Calculated properties

MnPd<sub>9</sub>Sb<sub>2</sub> [P4/mmm] was studied in DFT-r2SCAN, where its largest spin moment within a sphere equals 4.27 μB.

Nb<sub>2</sub>Fe<sub>3</sub>Ir [R-3m] was studied in DFT-r2SCAN, where its largest spin moment within a sphere equals 2.73 μB.

Mn<sub>2</sub>AlO<sub>4</sub> [Pnma] was studied in r2SCAN+U, where its largest spin moment within a sphere equals 4.19 μB, its mean spin splitting in the top 1 eV of filled states equals 0.018 eV, its mean spin splitting in the bottom 1 eV of empty states equals 0.004 eV and its best other order less best altermagnet equals 2.1 meV per magnetic atom.

Within r2SCAN+rVV10, C<sub>9</sub>H<sub>11</sub>ClCu<sub>2</sub>O<sub>10</sub> [Cmcm] is found to have a largest spin moment within a sphere of 0.71 μB, a mean spin splitting in the top 1 eV of filled states of 0.016 eV, a mean spin splitting in the bottom 1 eV of empty states of 0.005 eV and a best other order less best altermagnet of -0.1 meV per magnetic atom.